compound, space group, system, theory, result
CsVP₂S₇, #5, 300 K, r2SCAN meta-GGA, phonon thermal conductivity 0.65 W/m-K; lattice thermal conductivity without isotope scattering 0.65 W/m-K; κL at 100 nm grain size 0.61 W/m-K; thermal diffusivity α (lattice only) 0.48 mm²/s; constant-volume heat capacity 1.36 MJ/(m³ K); specific-heat-weighted anharmonic phonon linewidth in percent of frequency 3.7
InS, R-3m, at 600 K, r²SCAN+rVV10, a-axis lattice thermal conductivity 6.0 W/m-K; b-direction phonon thermal conductivity kph 6.0 W/m-K; κL along c 0.99 W/m-K